* Ti-Ru-Al compound TiRuAl$_2$ [No. 216], +2.25% (111) biaxial strain: HSE06 calculated bandgap energy 0.58 eV
* SrCa2Ga4 [Immm]: r2SCAN formation energy per atom -0.54 eV per atom